Calculated properties

GaAl2Sb3 [P2], Zn substituting for Ga, 1 in 4
functional: GGA-PBEsol
substitution energy: 0.49 eV

titanium niobium nitride (Ti2Nb4N3) [No. 8], tungsten atom occupying a niobium lattice site (site 3 of 3), site fraction 1/12
functional: PET-OMat-S (machine-learned potential)
substitution energy: 0.86 eV

calcium rhodium antimonide (CaRhSb2) [No. 160], bismuth atom occupying an antimony lattice site (site 2 of 2), site fraction 1/16
functional: r²SCAN
remark: doubtful: it includes the strain energy of another functional's geometry
substitution energy: 0.43 eV

fergusonite LuTaO4 [No. 15], palladium atom occupying a lutetium lattice site, site fraction 1/4
functional: GGA-PBEsol
substitution energy: 10.30 eV

Nb-Au compound NbAu2 [No. 191], lead atom occupying a niobium lattice site, site fraction 1/9
functional: r2SCAN+rVV10
remark: doubtful
substitution energy: 1.87 eV

iron gallium phosphide (Fe5GaP) [No. 123], nickel atom occupying an iron lattice site (12-fold site), site fraction 1/20
functional: DFT-LDA
remark: doubtful: it includes the strain energy of another functional's geometry
substitution energy: -0.14 eV

1T-NbS2, nickel atom occupying a niobium lattice site, site fraction 1/9
functional: r2SCAN+D3(BJ)
substitution energy: 2.99 eV

bismuth tantalum oxide (Bi4Ta2O11) [No. 2], cadmium atom occupying a bismuth lattice site (site 3 of 4), site fraction 1/8
functional: GGA-PBEsol
remark: doubtful: the cell isn't fully relaxed
substitution energy: 1.26 eV